At the TPSS level, BaBiCaO₆Sn (F4̄3m, No. 216) (at 9 GPa) shows a density of states within about 0.2 eV of the Fermi level of 0.105 states/eV per atom.
At the EAM (force field) level, Co₄MoPt (F4̄3m, No. 216) shows a bulk modulus of 205 GPa.